Simulation summary

## BaNiGa in P63/mmc
PBEsol results
computed E_gap: 0.0 eV

## K2SnHfTe2Se2 in No. 10
PBEsol results
computed E_gap: 0.0 eV